DFT results

Crystal & Case & Method & Ru-Ru bond length (min) [angstrom] & max. Ru-Ru bond distance [angstrom] & d(Ru–O_ads) [angstrom] \\
\hline
bare Ru(0001) & surface Ru atom (bonded to 9 Ru, and to O of the adsorbate; 0.1 Å above the adsorbate-free surface's top heavy atom; one of 3 alike) beside intact adsorbed Hf(OiPr)4, coverage 0.63 per nm² & r2SCAN+rVV10 & 2.63 & 2.75 & 2.16 \\